Simulation summary

InGaSb2 (space group P3m1), -1% uniaxial strain along [11-20] / PET-OMAD-S (machine-learned potential) / mean atomic volume: 31.4 Å³/atom